First-principles data

Crystal  Space group  Case  Theory  Remark  Overall reaction energy per removed atom [eV]
bulk solid phase of CoCl2  R-3m  etch reaction CoCl2(s) + 2 NMe3(g) → CoCl2(NMe3)2(g)  RPBE//r²SCAN+rVV10  only r2SCAN+rVV10 has a lab check's verdict  -0.65
bulk solid phase of SnF4  I4/mmm  etch reaction SnF4(s) + HNMe2(g) → SnF3(NMe2)(g) + HF(g)  r²SCAN+rVV10  -  2.46
β-ZrF4(100) carrying one extra ZrF4 formula unit  -  reaction Zr* + 4 F* + Ga(NMe2)3(g) → ZrF3(NMe2)(g) + GaF(NMe2)2(g) at the added Zr atom (originally bonded to 6 F), surface unit cell of 1.54 nm²  ωB97M-V//r²SCAN+rVV10  r2SCAN+rVV10 missed its lab check on which materials etch  2.49
YF3(010) surface  -  reaction Y* + 3 F* + PMe3(g) → Y vacancy + YF3(PMe3)(g) at a top Y atom (originally bonded to 8 F), surface unit cell of 1.66 nm²  HSE06-D3(BJ)//r²SCAN+rVV10  not checked against measurements  4.70
bulk solid phase of TiO2  I41/amd  etch reaction TiO2(s) + 4 Hhfac(g) → Ti(hfac)4(g) + 2 H2O(g)  ωB97M-V//r²SCAN+rVV10  only r2SCAN+rVV10 has a lab check's verdict  0.11
fluorinated monoclinic ZrO2(-111), with 18.0 F per nm²  -  reaction Zr* + 4 F* + CO(g) → Zr vacancy + ZrF4(CO)(g) at a top Zr atom (originally bonded to already come out onto the surface, 6.4 Å from its site, and has 6 F), in a rebuilt form of the surface, 1.33 nm² cell  HSE06-D3(BJ)//r²SCAN+rVV10  not checked against measurements; the surface has many rebuilt forms, and lower ones may exist; the surface is metastable, as it has a lower form  2.16
fluorinated m-ZrO2(-111) with 18.0 F/nm²  -  reaction Zr* + 4 F* + 2 SiH4(g) → Zr vacancy + ZrH2F2(g) + 2 SiH3F(g) at a top Zr atom (originally bonded to already come out onto the surface, 6.4 Å from its site, and has 6 F), reconstructed surface, 1.33 nm² cell  ωB97M-V//r²SCAN+rVV10  r2SCAN+rVV10 missed its lab check on which materials etch; the surface has many rebuilt forms, and lower ones may exist; the surface is metastable, as it has a lower form  4.69
GaF3(01-12) plus one GaF3 unit  -  reaction Ga* + 3 F* + Hhfac(g) → GaF2(hfac)(g) + HF(g) at the added Ga atom (originally bonded to 6 F), surface unit cell of 2.01 nm²  RPBE//r²SCAN+rVV10  r2SCAN+rVV10 missed its lab check on which materials etch  0.44
α-AlF3(01-12) with one extra AlF3 formula unit  -  reaction Al* + 3 F* + 3 HI(g) → AlI3(g) + 3 HF(g) at the added Al atom (originally bonded to 5 F), surface unit cell of 1.92 nm²  rev-vdW-DF2//r²SCAN+rVV10  r2SCAN+rVV10 missed its lab check on which materials etch  3.86
β-ZrF4(100) carrying one extra ZrF4 formula unit  -  reaction Zr* + 4 F* + 2 NH3(g) → ZrF4(NH3)2(g) at the added Zr atom (originally bonded to 6 F), surface unit cell of 1.54 nm²  RPBE//r²SCAN+rVV10  not checked against measurements  -1.35
ZnF2(110) plus one ZnF2 unit  -  reaction Zn* + 2 F* + CH4(g) → ZnF(CH3)(g) + HF(g) at the added Zn atom (originally bonded to 5 F), surface unit cell of 1.65 nm²  r²SCAN+rVV10  this method missed its lab check on which materials etch  3.18
bare (10-10) surface of wurtzite ZnO  -  reaction Zn* + 2 HCl(g) + NMe3(g) → Zn vacancy holding 2 H + ZnCl2(NMe3)(g) at a top Zn atom (originally bonded to 3 O), surface unit cell of 1.34 nm²  HSE06-D3(BJ)//r²SCAN+rVV10  not checked against measurements  -2.24
bare α-Fe2O3(01-12)  -  reaction Fe* + 3 Hacac(g) → Fe vacancy holding 3 H + Fe(acac)3(g) at a top Fe atom (originally bonded to 5 O), 1.35 nm² cell  RPBE//r²SCAN+rVV10  r2SCAN+rVV10 missed its lab check on which materials etch; another spin state is close in energy  -0.40
HfF4 in amorphous form  -  reaction Hf* + 4 F* + H2(g) → Hf vacancy + HfHF3(g) + HF(g) at a top Hf atom (originally bonded to 6 F), surface unit cell of 1.39 nm²  rev-vdW-DF2//r²SCAN+rVV10  r2SCAN+rVV10 missed its lab check on which materials etch; one site of one small amorphous model  4.31
In2O3(111) (bixbyite, Ia-3, fluorinated surface, 3.4 F/nm²)  -  reaction In* + 3 F* + 2 pyridine(g) → In vacancy + InF3(py)2(g) (py = pyridine) at a top In atom (originally bonded to 3 O and 3 F), surface unit cell of 1.78 nm²  ωB97M-V//r²SCAN+rVV10  not checked against measurements  3.89
HfO2(-111) (monoclinic, chlorinated surface, 9.2 Cl/nm²)  -  reaction Hf* + 4 Cl* + 3 H2(g) → Hf vacancy + HfH3Cl(g) + 3 HCl(g) at a top Hf atom (originally bonded to 4 O and 3 Cl), surface unit cell of 1.31 nm²  HSE06-D3(BJ)//r²SCAN+rVV10  r2SCAN+rVV10 missed its lab check on which materials etch; includes the strain of a crowded layer; may include a rearrangement of the surface  7.99
bulk Cu  Fm-3m  etch reaction Cu(s) + HCl(g) + PF3(g) → CuCl(PF3)(g) + 0.5 H2(g)  r²SCAN+rVV10  -  0.39
bulk solid phase of CuCl2  C2/m  etch reaction CuCl2(s) + 2 Hdmae(g) → Cu(dmae)2(g) + 2 HCl(g) (dmae = 2-dimethylaminoethoxide)  RPBE//r²SCAN+rVV10  only r2SCAN+rVV10 has a lab check's verdict  1.37
amorphous Al2O3 with 7.2 F per nm²  -  reaction Al* + 3 F* + 2 Si(CH3)3(OCH3)(g) → Al vacancy + AlF(OCH3)2(g) + 2 SiF(CH3)3(g) at a top Al atom (originally bonded to 2 O and 2 F), 1.11 nm² cell  HSE06-D3(BJ)//r²SCAN+rVV10  r2SCAN+rVV10 missed its lab check on which materials etch; one patch of a glass that a learned potential made; the surface is metastable, as it has a lower form  3.15
Rh bulk  Fm-3m  etch reaction Rh(s) + Hacac(g) → Rh(acac)(g) + 0.5 H2(g)  RPBE//r²SCAN+rVV10  only r2SCAN+rVV10 has a lab check's verdict; another spin state is close in energy  3.47
InF3(01-12) surface  -  reaction In* + 3 F* + Hhfac(g) → In vacancy + InF2(hfac)(g) + HF(g) at a top In atom (originally bonded to 6 F), surface unit cell of 1.17 nm²  rev-vdW-DF2//r²SCAN+rVV10  r2SCAN+rVV10 missed its lab check on which materials etch  3.65
ScF3(100) (6-fold coordinated site)  -  reaction Sc* + 3 F* + Sn(acac)2(g) → Sc vacancy + ScF2(acac)(g) + SnF(acac)(g) at a top Sc atom (originally bonded to 6 F), surface unit cell of 1.62 nm²  r²SCAN+rVV10  this method missed its lab check on which materials etch; includes a rearrangement of the surface; the vacancy's form may be peculiar to r2SCAN+rVV10  3.44
bulk solid phase of LaF3  P-3c1  etch reaction LaF3(s) + 2 C2H6(g) → LaF(C2H5)2(g) + 2 HF(g)  RPBE//r²SCAN+rVV10  only r2SCAN+rVV10 has a lab check's verdict  8.00
NiCl2(10-14) plus one NiCl2 unit  -  reaction Ni* + 2 Cl* + PEt3(g) → NiCl2(PEt3)(g) at the added Ni atom (originally bonded to 4 Cl), surface unit cell of 1.44 nm²  RPBE//r²SCAN+rVV10  not checked against measurements; a structure isn't fully relaxed; another spin state is close in energy; its electronic state is in doubt  -1.18
CdF2(111) surface  -  reaction Cd* + 2 F* + 2 Hhfac(g) → Cd vacancy + Cd(hfac)2(g) + 2 HF(g) at a top Cd atom (originally bonded to 7 F), surface unit cell of 1.50 nm²  rev-vdW-DF2//r²SCAN+rVV10  r2SCAN+rVV10 missed its lab check on which materials etch  2.92
Ir bulk  Fm-3m  etch reaction Ir(s) + 2 HCl(g) + 2 CO(g) → IrCl2(CO)2(g) + H2(g)  r²SCAN+rVV10  a structure isn't fully relaxed  -0.45
Mo(110) with an adatom  -  reaction Mo* + 2 Hhfac(g) → Mo(hfac)2(g) + H2(g) at the added Mo atom (originally bonded to 4 Mo), 1.75 nm² cell  r²SCAN+rVV10  not checked against measurements; another spin state is close in energy  0.11
fluorinated β-Ga2O3(010), with 11.6 F per nm²  -  reaction Ga* + 3 F* + 2 HI(g) → Ga vacancy + GaFI2(g) + 2 HF(g) at a top Ga atom (originally bonded to 3 F and 2 O), 1.37 nm² cell  RPBE//r²SCAN+rVV10  r2SCAN+rVV10 missed its lab check on which materials etch; the surface is metastable, as it has a lower form  1.02
bulk Co  P63/mmc  etch reaction Co(s) + 2 HCl(g) + CO(g) → CoCl2(CO)(g) + H2(g)  rev-vdW-DF2//r²SCAN+rVV10  only r2SCAN+rVV10 has a lab check's verdict; another spin state is close in energy  0.30
bulk MgCl2  R-3m  etch reaction MgCl2(s) + 2 PMe3(g) → MgCl2(PMe3)2(g)  rev-vdW-DF2//r²SCAN+rVV10  only r2SCAN+rVV10 has a lab check's verdict  0.48
Ru(0001) with an adatom  -  reaction Ru* + 4 CO(g) → Ru(CO)4(g) at the added Ru atom (originally bonded to 3 Ru), 1.57 nm² cell  rev-vdW-DF2//r²SCAN+rVV10  not checked against measurements; its electronic state is in doubt  -3.71